## ordered GeS0.5Se0.5 in Pm
r2SCAN+rVV10 results
unit-cell parameter a: 4.489 angstrom
cell length b: 7.415 angstrom
lattice parameter c: 10.81 angstrom
conventional unit-cell parameter β: 90.19 degrees

## Ga3AlIn2Sb6 in Cm
PBEsol results
formation energy from the elements: 0.01 eV/atom

## barium peroxide in Pnma, neutral O vacancy defect (Vac_O) (site 1 of 2), 24-atom cell, O-rich
r2SCAN+rVV10 results
formation energy E_f: 0.79 eV

## dicobalt boride in I4/mcm, (101) surface, 6.4 Å film
PBE results
vacuum work function: 4.42 eV

## orthorhombic germanium monosulfide, two-dimensional crystal, 2 layers
LDA results
remark: doubtful
me*: 1.39 m0

## SrHfSi3O9 in P-6c2
LAK results
harmonic average of the effective mass of holes over crystal directions: 2.846 m0

## ordered HgSe0.25S0.75 in P-43m
LDA results
bulk elastic modulus: 64 GPa

## ordered Ga0.5Al0.5Sb in P3m1, (11-20) surface, 6.6 Å film
BLYP+D3 results
surface energy σ: 0.62 J m⁻²

## Al3PAs2 in P3m1, (11-20) surface, 8.0 Å film
MACE-MPA-0+D3(BJ) (machine-learned potential) results
surface energy σ: 0.92 J m⁻²

## ordered Sn0.5Ge0.5O2 in P2/c
PBEsol results
calculated max. energy gap near EF: 1.561 eV
calculated gap between the highest occupied and lowest unoccupied levels: 1.561 eV

## rutile (titania), Cl dopant on an O site (Cl_O), 1 in 16
PBE0 results
calculated gap between the highest occupied and lowest unoccupied levels: 0.000 eV

## W2HfMoS4Se4 in Pm, sheet, 1 layer
PBE+D3(BJ) results
remark: doubtful
vacuum work function: 5.60 eV